Computed values

Task: estimate the RPBE//rev-vdW-DF2 result for additional O adatom on Ir(211) already carrying 9.1 O atoms/nm² (surface cell area 1.09 nm²) (remark: the same calculation in rev-vdW-DF2 missed its lab check on clean surfaces; the layer rearranges into a higher form than its reference, and a lower one may exist; the layer has a lower arrangement that the search missed; the search may have missed a lower arrangement of the layer).
Answer: formation energy referenced to gas-phase H$_{2}$O and H$_{2}$ 1.71 eV and ΔΔE_ads vs. clean surface (positive = weaker binding) 1.64 eV

Task: estimate the rev-vdW-DF2 result for SiH2I adsorbed on Si-terminated CoSi2(111) precovered with 6.3 CH2CHCH2 per nm² (1.12 nm² cell) (remark: this method missed its lab check on clean surfaces; the surface itself rearranges; the layer rearranges into a higher form than its reference, and a lower one may exist; the search may have missed a lower arrangement of the layer).
Answer: formation energy relative to SiH$_{4}$(g), HI(g) and H$_{2}$(g) 0.22 eV and ΔΔE_ads vs. clean surface (positive = weaker binding) 2.02 eV

Q: What does optB88-vdW//rev-vdW-DF2 give for CH$_{3}$CHOH adsorbed on Mo(110) with a precoverage of 3.6 PF$_{3}$ nm⁻² (surface cell area 1.12 nm²) (remark: the same calculation in rev-vdW-DF2 missed its lab check on clean surfaces)?
A: The formation energy relative to CH$_{4}$(g), H$_{2}$O(g) and H$_{2}$(g) is 0.75 eV and the ΔΔE_ads vs. clean surface (positive = weaker binding) is -0.22 eV.

Task: estimate the rev-vdW-DF2 result for Mo(NH3)Cp2 adsorbed on Mo/N-terminated β-Mo2N(001) (remark: this method missed its lab check; an adsorbate's ring lies on the surface, and has nearly left its metal).
Answer: ΔE$_{form}$ (ref. Mo(s), CH$_{4}$(g), NH$_{3}$(g), H$_{2}$(g)) 8.38 eV

Task: estimate the optB88-vdW//rev-vdW-DF2 result for H* on N-precovered, Si-terminated tetragonal WSi$_{2}$(112) (7.2 N/nm²) (surface cell area 1.24 nm²) (remark: the same calculation in rev-vdW-DF2 missed its lab check on clean surfaces; the surface itself rearranges).
Answer: ΔE$_{f}$ (vs. H$_{2}$(g)) -0.60 eV and ΔΔE_ads vs. clean surface (positive = weaker binding) -0.02 eV

Task: estimate the HSE result for Cl interstitial in amorphous In-Ga-Zn-O (In:Ga:Zn = 2:1:2) (site-averaged, Fermi level at the conduction band minimum (n-type limit), ½Cl$_{2}$ reference) (remark: a learned potential made the glass; not checked against measurements).
Answer: defect formation energy E^f[X^q] for q = -1 -0.71 eV

Q: What does rev-vdW-DF2 give for AlHCl on Al-terminated NiAl(100) (remark: this method missed its lab check)?
A: The E$_{form}$ (ref. Al(s), HCl(g)) is -2.47 eV.

Q: What does r²SCAN+rVV10//rev-vdW-DF2 give for CH2OH adsorbed on Ru(0001) precovered with 11.8 F per nm² (1.02 nm² cell) (remark: the same calculation in rev-vdW-DF2 missed its lab check on clean surfaces; the layer rearranges into a higher form than its reference, and a lower one may exist)?
A: The formation energy relative to CH$_{4}$(g), H$_{2}$O(g) and H$_{2}$(g) is 1.21 eV and the ΔΔE_ads vs. clean surface (positive = weaker binding) is 0.47 eV.

Task: estimate the optB88-vdW//rev-vdW-DF2 result for NH$_{2}$/ScSi(010) (Sc/Si-terminated, axis convention c < a < b) (remark: the same calculation in rev-vdW-DF2 missed its lab check).
Answer: formation energy referenced to gas-phase NH$_{3}$ and H$_{2}$ -1.48 eV

Task: estimate the rev-vdW-DF2 result for adsorbed Al(CH$_{3}$)Cl on the Al-terminated ZrAl$_{3}$(110) slab in the D0₂₃ structure (remark: this method missed its lab check).
Answer: ΔE$_{form}$ (ref. Al(s), CH$_{4}$(g), HCl(g), H$_{2}$(g)) -1.63 eV

Task: estimate the rev-vdW-DF2 result for SiHCl2 adsorbed on Co/Si-terminated CoSi(100) precovered with 8.5 Cl per nm² (1.17 nm² cell) (remark: this method missed its lab check on clean surfaces; the surface itself rearranges).
Answer: formation energy relative to HCl(g), SiH$_{4}$(g) and H$_{2}$(g) -0.97 eV

Task: estimate the optB88-vdW//rev-vdW-DF2 result for CCHCHC adsorbed on Rh(111) with a precoverage of 4.0 CO nm⁻² (surface cell area 1.01 nm²) (remark: the same calculation in rev-vdW-DF2 missed its lab check on clean surfaces).
Answer: formation energy referenced to gas-phase CH$_{4}$ and H$_{2}$ 4.12 eV and ΔΔE_ads vs. clean surface (positive = weaker binding) -0.01 eV